| crystal | space group | system | method | remark | result |
|---|---|---|---|---|---|
| amorphous In-Ga-Zn oxide (In:Ga:Zn = 2:1:1) | - | O atom (bonded to 2 Ga and 2 Zn; 3.57 Å from the defect) at an O vacancy (charge +2; the missing O was bonded to 2 Ga and 1 Zn; nearest metals Ga at 1.8 Å, Zn at 1.9 Å, Ga at 2.7 Å, Ga at 2.7 Å and Ga at 3.4 Å) | HSE06 on r²SCAN geometries | such values missed their lab check; a learned potential made the glass; the sign means little, as η is near 1 | quadrupole coupling C_Q of ¹⁷O 2.45 MHz |
| gas-phase protolysis of nickel acetylacetonate, Ni(acac)2, by HI to give Ni(acac)I + Hacac (enol) | - | Hacac: acetylacetone (enol), acac: acetylacetonate | ωB97X-D3(BJ) | a ground state's spin is unsure | reaction entropy at 298 K and 1 bar 40.7 J/(mol K); zero-point contribution to the reaction enthalpy 14.2 kJ/mol |
| β-Ga2O3 | C2/m | Li on Ga's site, charge +1, spin 3/2, on the Ga site with 4 O at a mean 1.84 Å, about Cs symmetry, nucleus: Li with 4 O at 1.81 to 1.93 Å, part of the defect, 1.93 Å from the atom with the most spin | DD-PBE0 on HSE06 geometries | the ground state is unsure | isotropic ⁷Li hyperfine coupling a -3.41 MHz; axial ⁷Li hyperfine coupling b (A∥ = a + 2b) -0.66 MHz; quadrupole coupling eQVzz/h of ⁷Li 0.19 MHz; net spin on the atom (in its Voronoi cell) -0.008 electrons |
| amorphous mixed oxide of indium, gallium and zinc in the atomic proportions 2:3:1 | - | O atom (bonded to 1 In, 2 Ga and 1 Zn; 2.41 Å from the defect) at an O vacancy with one H 2.1 Å away (charge -1; as H on metal; the missing O was bonded to 1 In and 2 Ga; the metals nearest to the vacant site are Ga at 1.6 Å, Ga at 1.6 Å, In at 2.3 Å, Ga at 3.5 Å and Ga at 3.8 Å) | r2SCAN | not checked against measurements; a learned potential made the glass; metals trap two of the electrons, and in HSE06 such forms are almost never as stable as charge +1; without the cell's charged background, about 0.2 eV higher per unit of positive charge; with the core hole its sign may differ | initial-state O 1s binding-energy shift (relative to its element's mean in the defect-free film) 1.22 eV; initial-state O 1s binding-energy shift (relative to the same atom without the defect) 0.14 eV |
| amorphous In-Ga-O with In:Ga = 2:1 | - | In atom (bonded to 6 O; to 7 O without the defect; 3.91 Å from the defect) at an O vacancy (charge +2; the missing O was bonded to 2 In and 1 Ga; nearest metals In at 2.0 Å, In at 2.1 Å, Ga at 2.4 Å, In at 2.9 Å and Ga at 3.4 Å) | r2SCAN | not checked against measurements; a learned potential made the glass; includes a lasting rearrangement of the glass; without the cell's charged background, about 0.2 eV higher per unit of positive charge; with the core hole its sign may differ | initial-state In 1s binding-energy shift (relative to its element's mean in the defect-free film) 0.25 eV; initial-state In 1s binding-energy shift (relative to the same atom without the defect) 0.03 eV |
| (100)-oriented Si (2×1 reconstruction, starting termination of one H per dimer atom, subsequent HF uptake of 3.4 nm⁻²) | - | recoil ejection of F from the surface, F recoil perpendicular to and away from the surface, outermost site, 1 F–Si surface bond, cell area 1.18 nm², 0 K | r²SCAN+rVV10 on r²SCAN geometries | the same calculation in r2SCAN missed its lab check on differences between elements' cohesive energies | frozen-atom removal energy (to take neutral F far away with every atom frozen) 6.77 eV |
| F migration (outward) at ScSi(010) (Sc termination) | - | axes c < a < b, the most weakly bound atom of an adsorbed layer of 5.2 F atoms/nm² (3 per cell), with the others left on the surface, from its most stable site up to 2.15 Å deep to that on the surface | RPBE on rescaled rev-vdW-DF2 geometries | not checked against measurements; a lower route may have been missed; the saddle leads to a state with another adatom moved | overall barrier (without zero-point energy) 0.13 eV |
| splitting of RhCl(PF3)2* into RhCl(PF3)* and PF3* on the (211) face of rhodium with preadsorbed boron at 11.2 × 10¹⁴ cm⁻² | - | lateral cell area: 1.78 nm² | rev-vdW-DF2 | this method missed its lab check on clean surfaces' barriers; the surface itself rearranges | energy of the transition state relative to the gas-phase reactant -4.01 eV |
| OH/NH-terminated β-Si3N4(0001) (6.0 OH/nm², 6.0 NH/nm²) | - | etch step (*N)2SiF2 + HF(g) + H2O(g) → (*N)SiF3 + *NH + H2O(g) (HF breaking the Si-N back bond, with H2O as the proton's relay; once the site has reacted with 1 HF; the site also has a dative bond to *NH2), 1.50 nm² slab model | r²SCAN+rVV10 | not checked against measurements; other bonds change too; the surface is metastable, as it has a lower form | reaction energy (from the separated reactants to the separated products, at the best site found) -1.81 eV |
| SiH2I2* → SiH2I* + I* on the Ni-terminated (100) surface of δ-Ni2Si (b < a < c setting) with 5.7 CO/nm² preadsorbed | - | lateral cell area: 1.05 nm² | r²SCAN+rVV10//rev-vdW-DF2 | not checked against measurements; the layer rearranges into a higher form than its reference, and a lower one may exist; it may split as it lands | reaction energy (each species adsorbed separately) -0.66 eV |
| m-hafnium(IV) oxide | - | complex of a Zr atom occupying a Hf lattice site and a Nb atom occupying a Hf lattice site, charge -1, spin 1, about C1 symmetry, nucleus: Hf with 7 O at 2.04 to 2.26 Å, 3.41 Å from the atom with the most spin | r²SCAN on HSE06 geometries | - | net spin on the atom (in its Voronoi cell) 0.012 electrons |
| HfZrO4 (hafnium zirconate) | Pc | complex of a C atom occupying an O lattice site and a C atom occupying an O lattice site, polar orthorhombic phase, Hf and Zr in alternate (001) planes, charge -1, spin 1/2, on the O site with 2 Hf and 2 Zr at a mean 2.19 Å and the O site with 2 Hf and 2 Zr at a mean 2.19 Å, about C1 symmetry, nucleus: C with 1 C at 1.46 Å, 2 Zr at 2.19 to 2.21 Å and 2 Hf at 2.33 to 2.56 Å, part of the defect and with the most spin | r²SCAN on HSE06 geometries | this charge is never the stable one; in a test radical the isotropic part was over 25% off the all-electron value | isotropic ¹³C hyperfine coupling a 54.2 MHz; axial ¹³C hyperfine coupling b (A∥ = a + 2b) 37.6 MHz |
| V_O defect in the interface region of a-La2O3 on a-HfO2 | - | 1.2 Å into the amorphous La2O3 from interface 1, total charge +1, reaction: H in the O vacancy → the vacancy + H on a nearby anion | HISS | one path at one site in one model; an end point may not be fully relaxed; may include a change elsewhere in the stack; the path dips below its start; not checked against measurements | forward barrier 2.75 eV; reaction energy (final less initial state) 2.28 eV |
| a 4-atom Au cluster on bare InP(110) | - | unreacted with the surface | PBEsol | the same calculation in r2SCAN+rVV10 missed its lab check; rests on an intact structure that is metastable against reacting with the surface; the flat form isn't level | energy of the heaped or upright form less the flat-lying form 0.67 eV |
| amorphous mixed oxide of indium, gallium and zinc in the atomic proportions 1:1:2 | - | In atom (bonded to 5 O; 3.35 Å from the defect) at interstitial H (charge -1; as H on metal; nearest metals Zn at 1.7 Å, Ga at 1.7 Å, Zn at 2.6 Å, Ga at 3.2 Å and In at 3.3 Å) | LAK on r²SCAN geometries | such values missed their lab check, which had only other elements; a learned potential made the glass; usually not the lowest form at this charge; includes a lasting rearrangement of the glass | quadrupole coupling C_Q of ¹¹⁵In 207 MHz |
| clean Ir(111) | - | band of the bend of CH bonded to two C and Ir (mixed with the bend of CH bonded to two C and Pt; C-C stretch of CH bonded to two C and Pt; the highest in wavenumber of 6 such; one mode per cell) at the reacting site after the step Pt(MeCp)Me3 → Pt(MeCp)Me2* + Me*, A_cell = 1.0 nm² | r²SCAN+rVV10 | other bonds also changed, which the equation doesn't show; the product may have lower forms | share of the named motion in the band 30 % |
| ZnSe:As (F-43m, N_As = 6.9×10²⁰ cm⁻³, 3.12% of Se sites) | - | without spin-orbit coupling, periodic arrangement of neutral dopant atoms, undoped bulk r2SCAN cell dimensions | r2SCAN | the same calculation in HSE06 missed its lab check; the mass is rough, as the band is strongly mixed | optical effective mass of the holes 0.715 m_e; unscreened plasma energy 1.15 eV |
| monoclinic ZrO2(-111) hydroxylated to 4.5 bridged OH groups/nm² | - | Hf atom (in C4H12HfN2; bonded to 2 N, and to 4 O of the surface) of the adsorbed product of the step O-H* + O-Hf(NMe2)3* → (O)2Hf(NMe2)2* + HNMe2 (earlier: Hf(NMe2)4 binds at O-H and loses NMe2 as HNMe2), θ = 0.75 nm⁻² | PBEsol ΔSCF on r²SCAN+rVV10 geometries | its lab check passed, but had no case like this; its calibration, in a metal, may not carry over; the product may have lower forms; less sure for a transition metal in a compound | core-level Hf 4f7/2 binding energy (from the vacuum level of the adsorbate-free surface, calibrated to one measured line) 19.67 eV |
| adsorbed Zr(CH3O) on the Al-terminated ZrAl3(110) slab in the D0₂₃ structure | - | - | RPBE//rev-vdW-DF2 | the same calculation in rev-vdW-DF2 missed its lab check | formation energy (against Zr(s), CH4(g), H2O(g) and H2(g)) -0.40 eV |
| OH/H-terminated Si0.5Ge0.5(100) (OH on Si and H on Ge of each dimer, alternating sides along the row) | - | F atom (bonded to Si of the surface) of reacted XeF2 (split into Xe (with no bond to the surface), F (on Ge) and F (on Si)), θ = 0.82 nm⁻² | HSE06 ΔSCF on r²SCAN+rVV10 geometries | not checked against measurements; one random arrangement of the alloy; other products may be lower | core-level F 1s binding-energy shift (relative to F bonded to Xe in gaseous XeF2) -1.02 eV |
| Wulff shape of α-PbO2-type (Pbcn) GeO2 | - | with water at a chemical potential of -1.5 eV from a free molecule's energy at 0 K, built from the faces (001), (100), (110) | r²SCAN+rVV10 | not checked against measurements | area share of the (110) faces 74 %; area share of the (001) faces 26 %; area share of the (100) faces 0.0 % |
| MgZnO2 (Pmc2₁) containing 6.6×10²⁰ cm⁻³ Si dopants on Zn sites (Si occupancy of 3.12% of the Zn sites) | - | ordered alloy, periodic dopants in charge state q = 0, undoped lattice parameters from r2SCAN, w/o SOC | r2SCAN | the same calculation in HSE06 missed its lab check | calculated change in the band gap (undoped host with as many electrons in jellium) -0.030 eV; rise of the absorption edge (undoped host with as many electrons in jellium) 1.085 eV; optical effective mass (undoped host with as many electrons in jellium) 0.504 m_e; unscreened plasma energy (undoped host with as many electrons in jellium) 1.90 eV |
| plasma-free ALD of TiSi2 on Si/Ti-terminated C54-phase TiSi2(131), with axes a < b < c, using Ti(CH3CH(CH3)O)4 followed by SiH2Cl2 | - | doses: 10 Pa for 2 s then 100 Pa for 10 s, with 5 s purges | a mean-field microkinetic model on rev-vdW-DF2 (worse than guessing on published processes) | this model missed its lab check; growth from the precursor alone may be false; the model has no sink for the precursor's carbon, so any that stays limits growth; saturation is unsure, as dense layers rebuild the surface; no growth of TiSi2, with solid SiC favoured; that may be false, as this functional puts deposition too far uphill | net Si growth per cycle (100 °C) 0.00 atoms/nm²; net Ti growth per cycle (100 °C) 0.00 atoms/nm²; net Si growth per cycle (200 °C) 0.00 atoms/nm²; net Ti growth per cycle (200 °C) 0.00 atoms/nm²; net Si growth per cycle (300 °C) 0.00 atoms/nm²; net Ti growth per cycle (300 °C) 0.00 atoms/nm² |
| HfSi2 (hafnium disilicide) | Cmcm | freestanding [001]-oriented nanowire, 0.41 nm in diameter,, 3 atoms per unit cell, composition HfSi2, T = 300 K, transport along the wire axis | PBEsol on rescaled r²SCAN geometries | not checked against measurements; functionals differ widely on its moments | ballistic conductance (Fermi level shifted by -0.2 eV) 2.07 G₀; ballistic conductance (Fermi level shifted by -0.1 eV) 1.96 G₀; ballistic conductance (Fermi level shifted by +0.1 eV) 3.48 G₀; ballistic conductance (Fermi level shifted by +0.2 eV) 2.64 G₀ |